[DFT (r2SCAN)] hexagonal Ba4SrInAl5 (P-6m2, no. 187): aluminum 3p occupation number per atom = 2.6, occupied Al 3p band center relative to the Fermi level = -2.22 eV
[DFT (r2SCAN)] monoclinic K5AtO6 (C2/m, no. 12): potassium 3p occupation number per atom = 6.0, centroid of the occupied K 3p PDOS (E_VBM = 0) = -12.07 eV, astatine 6p occupation number per atom = 1.6, centroid of the occupied At 6p PDOS (E_VBM = 0) = -4.63 eV, oxygen 2p occupation number per atom = 5.1, centroid of the occupied O 2p PDOS (E_VBM = 0) = -1.18 eV
[DFT (r2SCAN)] tetragonal ScPd7Te2 (I4/mmm, no. 139): tellurium 5p occupation number per atom = 4.1, occupied Te 5p band center relative to the Fermi level = -4.79 eV
[DFT (r2SCAN)] tetragonal ordered Y3Mg0.5Zn0.5 (I4/mmm, no. 139): yttrium 4d occupation number per atom = 2.2, occupied Y 4d band center relative to the Fermi level = -0.97 eV, zinc 3d occupation number per atom = 10, occupied Zn 3d band center relative to the Fermi level = -6.95 eV
[DFT (r2SCAN)] orthorhombic RhZn5 (Cmmm, no. 65): rhodium 4d occupation number per atom = 8.9, occupied Rh 4d band center relative to the Fermi level = -2.50 eV, zinc 3d occupation number per atom = 10, occupied Zn 3d band center relative to the Fermi level = -7.80 eV
[DFT (r2SCAN)] D8m W5Si3: tungsten 5d occupation number per atom = 5.2, occupied W 5d band center relative to the Fermi level = -3.52 eV, silicon 3p occupation number per atom = 2.8, occupied Si 3p band center relative to the Fermi level = -5.19 eV
[r2SCAN+U] monoclinic Sr2YFe2GaO7 (Cc, no. 9): yttrium 4d occupation number per atom = 1.2, centroid of the occupied Y 4d PDOS (E_VBM = 0) = -4.00 eV, iron 3d occupation number per atom = 6.2, centroid of the occupied Fe 3d PDOS (E_VBM = 0) = -3.51 eV, gallium 4s occupation number per atom = 0.5, centroid of the occupied Ga 4s PDOS (E_VBM = 0) = -7.34 eV
[DFT (r2SCAN)] monoclinic Sr2CdWO6: cadmium 4d occupation number per atom = 9.9, centroid of the occupied Cd 4d PDOS (E_VBM = 0) = -6.25 eV, tungsten 5d occupation number per atom = 3.0, centroid of the occupied W 5d PDOS (E_VBM = 0) = -3.94 eV, oxygen 2p occupation number per atom = 5.1, centroid of the occupied O 2p PDOS (E_VBM = 0) = -1.92 eV
[r2SCAN+U] tetragonal Sr2La2MgMnO8 (P4/mmm, no. 123): lanthanum 5d occupation number per atom = 1.2, centroid of the occupied La 5d PDOS (E_VBM = 0) = -2.15 eV, lanthanum 4f occupation number per atom = 0.2, centroid of the occupied La 4f PDOS (E_VBM = 0) = -1.37 eV, manganese 3d occupation number per atom = 4.8, centroid of the occupied Mn 3d PDOS (E_VBM = 0) = -4.47 eV
[r2SCAN+U] orthorhombic CrPO4 (Pnma, no. 62): chromium 3d occupation number per atom = 4.0, centroid of the occupied Cr 3d PDOS (E_VBM = 0) = -2.47 eV, phosphorus 3p occupation number per atom = 1.0, centroid of the occupied P 3p PDOS (E_VBM = 0) = -6.05 eV, oxygen 2p occupation number per atom = 5.0, centroid of the occupied O 2p PDOS (E_VBM = 0) = -3.89 eV
[DFT (r2SCAN)] monoclinic Sr3MgSn3 (C2/m, no. 12): tin 5s occupation number per atom = 1.6, occupied Sn 5s band center relative to the Fermi level = -7.50 eV, tin 5p occupation number per atom = 3.8, occupied Sn 5p band center relative to the Fermi level = -2.14 eV
[DFT (r2SCAN)] monoclinic SnGe2O6 (C2/c, no. 15): tin 5s occupation number per atom = 0.6, centroid of the occupied Sn 5s PDOS (E_VBM = 0) = -6.68 eV, tin 5p occupation number per atom = 0.9, centroid of the occupied Sn 5p PDOS (E_VBM = 0) = -3.94 eV, germanium 4s occupation number per atom = 0.5, centroid of the occupied Ge 4s PDOS (E_VBM = 0) = -7.34 eV
[DFT (r2SCAN)] monoclinic Sc8IrZn2 (C2/m, no. 12): scandium 3d occupation number per atom = 1.9, occupied Sc 3d band center relative to the Fermi level = -1.56 eV, iridium 5d occupation number per atom = 8.1, occupied Ir 5d band center relative to the Fermi level = -3.35 eV, zinc 3d occupation number per atom = 9.9, occupied Zn 3d band center relative to the Fermi level = -7.42 eV
[DFT (r2SCAN)] Nb3AlN (Cmcm): niobium 4d occupation number per atom = 4.0, occupied Nb 4d band center relative to the Fermi level = -2.65 eV, aluminum 3p occupation number per atom = 2.2, occupied Al 3p band center relative to the Fermi level = -2.80 eV, nitrogen 2p occupation number per atom = 4.0, occupied N 2p band center relative to the Fermi level = -6.04 eV
[r2SCAN+rVV10] monoclinic C8H6Br2O4 (P21/c, no. 14): bromine 4p occupation number per atom = 5.0, centroid of the occupied Br 4p PDOS (E_VBM = 0) = -2.64 eV
[r2SCAN+rVV10] monoclinic Tl6I5Cl (C2/m, no. 12): thallium 6s occupation number per atom = 2.0, centroid of the occupied Tl 6s PDOS (E_VBM = 0) = -4.18 eV, thallium 6p occupation number per atom = 0.9, iodine 5p occupation number per atom = 5.2, centroid of the occupied I 5p PDOS (E_VBM = 0) = -1.68 eV, chlorine 3p occupation number per atom = 5.4
[r2SCAN+rVV10] rhombohedral ordered Hg0.2Cd0.8Te (R3m, no. 160): mercury 5d occupation number per atom = 10, centroid of the occupied Hg 5d PDOS (E_VBM = 0) = -6.76 eV, cadmium 4d occupation number per atom = 10, centroid of the occupied Cd 4d PDOS (E_VBM = 0) = -8.47 eV, tellurium 5s occupation number per atom = 1.9, centroid of the occupied Te 5s PDOS (E_VBM = 0) = -10.98 eV
[DFT (r2SCAN)] hexagonal Sc3NiPt2Sn3 (P-62m, no. 189): scandium 3d occupation number per atom = 1.8, occupied Sc 3d band center relative to the Fermi level = -2.62 eV, nickel 3d occupation number per atom = 8.9, occupied Ni 3d band center relative to the Fermi level = -2.48 eV, platinum 5d occupation number per atom = 9.0, occupied Pt 5d band center relative to the Fermi level = -3.89 eV
[DFT (r2SCAN)] monoclinic NaLiHfO3 (C2/c, no. 15): hafnium 5d occupation number per atom = 1.8, centroid of the occupied Hf 5d PDOS (E_VBM = 0) = -2.78 eV, oxygen 2p occupation number per atom = 5.1, centroid of the occupied O 2p PDOS (E_VBM = 0) = -1.71 eV
[DFT (r2SCAN)] orthorhombic CoRh5Ga6 (Immm, no. 71): cobalt 3d occupation number per atom = 7.9, occupied Co 3d band center relative to the Fermi level = -2.26 eV, rhodium 4d occupation number per atom = 8.4, occupied Rh 4d band center relative to the Fermi level = -3.20 eV, gallium 4s occupation number per atom = 1.0, occupied Ga 4s band center relative to the Fermi level = -8.20 eV
[DFT (r2SCAN)] tetragonal ordered Hf0.5Zr0.5O2 (P4/nbm, no. 125): hafnium 5d occupation number per atom = 1.6, centroid of the occupied Hf 5d PDOS (E_VBM = 0) = -3.30 eV, zirconium 4d occupation number per atom = 1.7, centroid of the occupied Zr 4d PDOS (E_VBM = 0) = -3.15 eV, oxygen 2p occupation number per atom = 4.9, centroid of the occupied O 2p PDOS (E_VBM = 0) = -2.19 eV
[DFT (r2SCAN)] hexagonal Ti6FeAs2 (P-62m, no. 189): titanium 3d occupation number per atom = 3.0, occupied Ti 3d band center relative to the Fermi level = -1.55 eV, iron 3d occupation number per atom = 6.9, occupied Fe 3d band center relative to the Fermi level = -1.97 eV, arsenic 4s occupation number per atom = 1.5, occupied As 4s band center relative to the Fermi level = -11.93 eV
[r2SCAN+rVV10] hexagonal ordered W0.75Mo0.25Te0.5Se1.5 (P-6m2, no. 187): tellurium 5p occupation number per atom = 4.0, centroid of the occupied Te 5p PDOS (E_VBM = 0) = -3.28 eV, selenium 4p occupation number per atom = 4.3, centroid of the occupied Se 4p PDOS (E_VBM = 0) = -4.00 eV
[r2SCAN+rVV10] Ba6Bi3O (Cmc21): barium 5p occupation number per atom = 5.9, occupied Ba 5p band center relative to the Fermi level = -14.56 eV, bismuth 6s occupation number per atom = 1.8, occupied Bi 6s band center relative to the Fermi level = -10.43 eV, bismuth 6p occupation number per atom = 4.8, occupied Bi 6p band center relative to the Fermi level = -1.92 eV
[DFT (r2SCAN)] tetragonal RaAu2F8 (I-4, no. 82): gold 5d occupation number per atom = 8.6, centroid of the occupied Au 5d PDOS (E_VBM = 0) = -2.51 eV, fluorine 2p occupation number per atom = 5.6, centroid of the occupied F 2p PDOS (E_VBM = 0) = -2.53 eV
[r2SCAN+rVV10] tetragonal La2BeSb4 (P-4m2, no. 115): lanthanum 5d occupation number per atom = 2.1, occupied La 5d band center relative to the Fermi level = -2.56 eV, lanthanum 4f occupation number per atom = 0.2, occupied La 4f band center relative to the Fermi level = -1.46 eV, antimony 5s occupation number per atom = 1.5, occupied Sb 5s band center relative to the Fermi level = -9.16 eV
[DFT (r2SCAN)] cubic TiIrCuZn (F-43m, no. 216): titanium 3d occupation number per atom = 3.0, occupied Ti 3d band center relative to the Fermi level = -2.52 eV, iridium 5d occupation number per atom = 8.2, occupied Ir 5d band center relative to the Fermi level = -3.16 eV, copper 3d occupation number per atom = 9.7, occupied Cu 3d band center relative to the Fermi level = -3.53 eV
[r2SCAN+U] monoclinic KLiPuCl5 (C2/c, no. 15): potassium 3p occupation number per atom = 6.0, centroid of the occupied K 3p PDOS (E_VBM = 0) = -12.77 eV, plutonium 6d occupation number per atom = 1.8, plutonium 5f occupation number per atom = 5.2, centroid of the occupied Pu 5f PDOS (E_VBM = 0) = -0.55 eV, chlorine 3p occupation number per atom = 5.5
[r2SCAN+rVV10] KBr·H2O (Pmma): potassium 3p occupation number per atom = 6.0, centroid of the occupied K 3p PDOS (E_VBM = 0) = -11.20 eV, oxygen 2p occupation number per atom = 5.1, centroid of the occupied O 2p PDOS (E_VBM = 0) = -3.55 eV, hydrogen 1s occupation number per atom = 0.4, centroid of the occupied H 1s PDOS (E_VBM = 0) = -6.37 eV
[DFT (r2SCAN)] tetragonal Ca2AgSn5 (I-42m, no. 121): silver 4d occupation number per atom = 9.8, occupied Ag 4d band center relative to the Fermi level = -4.99 eV, tin 5s occupation number per atom = 1.7, occupied Sn 5s band center relative to the Fermi level = -7.09 eV, tin 5p occupation number per atom = 2.9, occupied Sn 5p band center relative to the Fermi level = -2.74 eV
[DFT (r2SCAN)] orthorhombic La3Ag2Ga9 (Immm, no. 71): lanthanum 5d occupation number per atom = 2.2, occupied La 5d band center relative to the Fermi level = -2.65 eV, lanthanum 4f occupation number per atom = 0.2, occupied La 4f band center relative to the Fermi level = -1.80 eV, silver 4d occupation number per atom = 9.7, occupied Ag 4d band center relative to the Fermi level = -5.45 eV
[DFT (r2SCAN)] orthorhombic AgZn2F5 (Cmcm, no. 63): silver 4d occupation number per atom = 10, centroid of the occupied Ag 4d PDOS (E_VBM = 0) = -1.02 eV, zinc 3d occupation number per atom = 10, centroid of the occupied Zn 3d PDOS (E_VBM = 0) = -4.62 eV, fluorine 2p occupation number per atom = 5.8, centroid of the occupied F 2p PDOS (E_VBM = 0) = -4.39 eV